Compound, Symmetry, System, Theory, Remark, Calculated bandgap [eV], measured
cubic In2O3, -, -, HSE06@PBE, -, 2.50, "band gap 2.9 eV (cubic bixbyite, indirect)"
MnPt2Co, P3m1, -, LDA (VWN), not the ground state, 0.00, -
MgCuPCl, Pmm2, +1.5% uniaxial strain along [100], PW91, -, 0.00, -
Pb2ZrHfO6, P4/mmm, at 9 GPa, GLLB-SC, -, 4.62, -
ordered YIn0.5Ga0.5O3, P-6m2, at 1.5 GPa, HSE06@PBE, -, 3.73, -
Al7P3As2Sb2, R3m, "-4.5% biaxial strain in the (0001) plane, other dimensions held", r2SCAN, -, 0.00, -
NbTe4, P4/mcc, -, TPSS, -, 0.00, "band gap 0 eV (metallic, no gap)"
HgSiN2, P-6m2, -, optB86b-vdW, -, 0.00, -
MoSSe, -, "isolated sheet, -2% biaxial strain in its plane", GFN1-xTB (tight binding), -, 1.62, -
ordered In0.375Sc0.625N, P3m1, on the lattice of In3Ga5N8, HSE06, -, 2.33, -
CaMg7Sn4, P-43m, -, r2SCAN, doubtful: so small a gap may close between the k-points, 0.08, -
WAs2, I4/mmm, -, LDA (VWN)+SOC, -, 0.00, -
dolomite-type Mg0.5Cd0.5CO3, R-3, -, HSE06@PBE, -, 5.35, -
ordered In0.25Ga0.5Al0.25As, P-4m2, -, PBE+D3(BJ), -, 0.34, -
GaAl5Sb3As3, P3m1, -, LAK, -, 0.56, -
ordered In0.5GaAl0.5O3, R3, +1% biaxial strain in the (0001) plane, PBE0@PBE, -, 4.50, -